| formula | space group | method | remark | mixing energy relative to Ag₂GeS₃ and Na₂GeS₃ in the Cmc21 structure [meV atom⁻¹] |
|---|---|---|---|---|
| triclinic Na₃AgGe₂S₆ | P1, No. 1 | DFT (PBE) | doubtful: the cell and its end members may not have kept one structure | 7.365 |